Computed values

Q: What does MACE-MPA-0 (machine-learned potential) give for gold-site cadmium in rubidium potassium gold arsenide (RbKAuAs) (Ama2) (site fraction 1/8) (remark: doubtful: it relaxed to a cell whose proportions differ from the given one's by over 8%)?
A: The energy of substitution is 0.7 eV.

Q: What does r²SCAN give for Bi substituting for Te (next to 2 Ba, 1 Ca and 3 Sr) in BaSr2CaTe4 (P2/m) (1 in 16)?
A: The energy of substitution is 2.9 eV.

Q: What does r²SCAN give for Pd substituting for Ni in Pt3NiCuAl3 (R3) (1 in 4)?
A: The energy of substitution is -0.7 eV.

Q: What does GGA-PBEsol give for intermetallic Nb3Au2 (I4/mmm)?
A: The near-Fermi-level density of states (DOS, window half-width ≈ 0.4 eV) is 0.640 states/eV per atom.

Q: What does HSE give for a (11-20)-oriented surface of AlGa3N2P2 (R3m) (thickness t = 3.5 Å)?
A: The ionization potential (IP) is 6.4 eV.

Task: estimate the r2SCAN+SOC result for a (1 1 0)-oriented surface of intermetallic Sc4TiIr5 (P4/mmm) (thickness t = 6.5 Å).
Answer: E_vac − EF 4.3 eV

Task: estimate the GGA-PBEsol result for intermetallic Co5InRhNi (Pm).
Answer: net spin moment 1.1 Bohr magnetons per atom

Task: estimate the AM05 result for a neutral Mg vacancy (site 1 of 3) in Mg3In2SnO8 (Cm) (28-atom cell, from the pure elements) (remark: doubtful: it includes the strain energy of another functional's geometry).
Answer: formation energy 8.8 eV